Simulation summary

SnGaCuNiLa (P4/nmm, #129) was studied in DFT (r2SCAN), where its nearest neighbours (Ni–Ga) equals 2.43 Å, its nearest neighbours (Ni–Sn) equals 2.53 Å, its nearest neighbours (Cu–Sn) equals 2.63 Å and its nearest neighbours (La–Ga) equals 3.29 Å.

Sc₃AsOS (P2₁/m, #11) was studied in DFT (r2SCAN), where its nearest neighbours (Sc–O) equals 2.06 Å, its nearest neighbours (Sc–S) equals 2.58 Å and its nearest neighbours (Sc–As) equals 2.66 Å.

C₁₁H₁₅NO₃ (P1̄, #2) was studied in r2SCAN+rVV10, where its nearest neighbours (H–O) equals 0.97 Å, its nearest neighbours (H–N) equals 1.03 Å, its nearest neighbours (C–H) equals 1.08 Å, its nearest neighbours (C–O) equals 1.22 Å and its nearest neighbours (C–N) equals 1.35 Å.

RhHg₂KCl₈ (P1̄, #2) was studied in r2SCAN+rVV10, where its nearest neighbours (Rh–Cl) equals 2.32 Å, its nearest neighbours (Hg–Cl) equals 2.42 Å and its nearest neighbours (K–Cl) equals 3.15 Å.

Within r2SCAN+rVV10, NdLa₂Tl₃Se₆ (C2/m, #12) is found to have a nearest neighbours (Nd–Se) of 2.97 Å, a nearest neighbours (La–Se) of 3.01 Å and a nearest neighbours (Tl–Se) of 3.31 Å.

Al₂RhSc₆ (P6̄2m, #189) was studied in DFT (r2SCAN), where its nearest neighbours (Sc–Rh) equals 2.65 Å and its nearest neighbours (Sc–Al) equals 3.01 Å.

Within DFT (r2SCAN), AuCdO₂ (P1̄, #2) is found to have a nearest neighbours (Au–O) of 2.00 Å and a nearest neighbours (Cd–O) of 2.21 Å.

Pt₃PdBa₂As₄ (P4̄m2, #115) was studied in DFT (r2SCAN), where its nearest neighbours (Pt–As) equals 2.54 Å, its nearest neighbours (Pd–As) equals 2.62 Å and its nearest neighbours (Ba–As) equals 3.39 Å.

BiRh₅Mg₆ (Immm, #71) was studied in DFT (r2SCAN), where its nearest neighbours (Mg–Rh) equals 2.61 Å and its nearest neighbours (Mg–Bi) equals 2.94 Å.

TmHBrCl (P6₃mc, #186) was studied in r2SCAN+rVV10, where its nearest neighbours (Tm–H) equals 2.13 Å, its nearest neighbours (Tm–Cl) equals 2.73 Å and its nearest neighbours (H–Br) equals 2.85 Å.

Within DFT (r2SCAN), Cr₂SmSi₂ (I4/mmm, #139) is found to have a nearest neighbours (Si–Si) of 2.41 Å, a nearest neighbours (Cr–Si) of 2.50 Å and a nearest neighbours (Sm–Si) of 3.10 Å.

TiPuRbBr₆ (C2/c, #15) was studied in r2SCAN+U, where its nearest neighbours (Ti–Br) equals 2.73 Å, its nearest neighbours (Pu–Br) equals 2.88 Å and its nearest neighbours (Rb–Br) equals 3.44 Å.

ZnAuPd (Cm, #8) was studied in DFT (r2SCAN), where its nearest neighbours (Pd–Zn) equals 2.62 Å, its nearest neighbours (Au–Zn) equals 2.69 Å and its nearest neighbours (Au–Au) equals 2.74 Å.

Ag4AuIn (Cmmm) was studied in DFT (r2SCAN), where its nearest neighbours (Ag–Ag) equals 2.90 Å and its nearest neighbours (Au–In) equals 2.91 Å.

Within DFT (r2SCAN), Zn₃Au₄Sr₂Si (P4̄m2, #115) is found to have a nearest neighbours (Au–Si) of 2.57 Å, a nearest neighbours (Au–Zn) of 2.57 Å and a nearest neighbours (Sr–Zn) of 3.39 Å.

Within r2SCAN+rVV10, yttrium sesquisulfide (Y₂S₃) (C2/m, #12) is found to have a nearest neighbours (Y–S) of 2.71 Å.

C₁₃H₁₂O₆ (P2₁, #4) was studied in r2SCAN+rVV10, where its nearest neighbours (H–O) equals 0.98 Å, its nearest neighbours (C–H) equals 1.08 Å, its nearest neighbours (C–O) equals 1.21 Å and its nearest neighbours (C–C) equals 1.39 Å.

Pd₄LaBa (F4̄3m, #216) was studied in DFT (r2SCAN), where its nearest neighbours (Pd–Pd) equals 2.79 Å, its nearest neighbours (Ba–Pd) equals 3.28 Å and its nearest neighbours (La–Pd) equals 3.28 Å.

Within r2SCAN+rVV10, Sb₃Se₂ (R3̄m, #166) is found to have a nearest neighbours (Sb–Sb) of 2.86 Å and a nearest neighbours (Sb–Se) of 2.87 Å.

HgAu₂K₆O (C2/m, #12) was studied in DFT (r2SCAN), where its nearest neighbours (K–O) equals 2.52 Å and its nearest neighbours (Au–Hg) equals 2.83 Å.

Co3Ge (Fm-3m) was studied in DFT (r2SCAN), where its nearest neighbours (Co–Co) equals 2.45 Å and its nearest neighbours (Co–Ge) equals 2.45 Å.

Within DFT (r2SCAN), La3In5O12 (Ia-3d) is found to have a nearest neighbours (In–O) of 2.05 Å and a nearest neighbours (La–O) of 2.52 Å.

Sc4Cu2AuAl (R-3m) was studied in DFT (r2SCAN), where its nearest neighbours (Sc–Cu) equals 2.72 Å, its nearest neighbours (Sc–Au) equals 2.84 Å and its nearest neighbours (Sc–Al) equals 2.89 Å.

Within DFT (r2SCAN), FePrSb₃ (Pbcm, #57) is found to have a nearest neighbours (Fe–Fe) of 2.56 Å, a nearest neighbours (Fe–Sb) of 2.61 Å, a nearest neighbours (Sb–Sb) of 3.01 Å and a nearest neighbours (Pr–Sb) of 3.24 Å.